Crystal, Symmetry, System, Method, Electronic density of states near the Fermi level (within about 0.2 eV) [states/eV per atom]
Sc3Au2Cu, P4/mmm, "(101) surface, 9.4 Å film", HSE06, 0.589